formula	symmetry	functional	E_f [eV per atom]
hexagonal NbMoRuC	P-6m2, no. 187	DFT-PBEsol	-0.2